crystal	system	method	remark	shortest O-Zr bond distance [Å]	largest bonded O–Zr distance [Å]	distance from surface O to the bonded Zr atom of the adsorbate [Å]
ZrO2(-111) (monoclinic, hydroxylated, bridging OH at 4.5 nm⁻²)	surface O atom (bonded to 3 Zr, and to Zr of the adsorbate; 0.9 Å below the adsorbate-free surface's top heavy atom) beside the adsorbed product of the step O-H* + Zr(NEtMe)4 → O-Zr(NEtMe)3* + HNEtMe, 0.75 nm⁻² coverage	r2SCAN+rVV10	the product may have lower forms	2.20	2.34	2.23